Computed values

## rutile SnO2 (P42/mnm), Cd on Sn's site, charge -1, spin 1/2, about C2h symmetry, nucleus: Sn with 6 O at 1.99 to 2.08 Å, 2.04 Å from the atom with the most spin, mean of 2 alike
HSE06 results
remark: the isotropic part lacks core polarization
isotropic component of the tin-119 hyperfine tensor: 163 MHz
anisotropic part (A∥ − a)/2 of the ¹¹⁹Sn hyperfine interaction: 1.04 MHz